With r2SCAN+rVV10, we obtain for hexagonal Bi2Ge2Te5 an effective mass of conduction electrons within the a–b plane of 0.14 mₑ and a conduction-band effective mass along c of 0.62 mₑ. Calculations on Sr2Mg6Sn3 in P-62m with r2SCAN yield an absorption cross section per unit volume of a small sphere in water from 400 to 700 nm of 11 μm²/μm³ and an absorption cross section per unit volume of a small sphere in water from 700 to 1350 nm of 4.0 μm²/μm³. Calculations on rhombohedral MnHf(SO4)3 in R3c with r2SCAN+U yield a Pugh's ductility index (B/G) of 2.89, a longitudinal speed of sound of 5.38 km s⁻¹, a transverse speed of sound of 2.62 km s⁻¹, a mean sound velocity vm of 2.94 km s⁻¹, a Debye characteristic temperature of 354 K and a glass limit of κ_lat of 0.96 W m⁻¹ K⁻¹. With r2SCAN, we obtain for cubic intermetallic Fe2RhGa in F-43m a mean atoms-in-molecules (AIM) charge on Fe of 0.29 e, a mean atoms-in-molecules (AIM) charge on Rh of -0.87 e and a mean atoms-in-molecules (AIM) charge on Ga of 0.30 e.